compound, system, theory, remark, "surface energy γ (mean of both faces, relative to the crystal and free H2O at 0 K) [J/m^2]", binding energy per adsorbed H2O relative to the pristine film (negative for favorable binding) [eV]
free-standing rutile (P42/mnm) GeO2(110) slab with 4 cation layers, "(2×1) cell, 1 H2O(ads)/36 Å² on each side", LDA on r2SCAN+rVV10 geometries, the same calculation in r2SCAN+rVV10 missed its lab check, 0.49, -1.761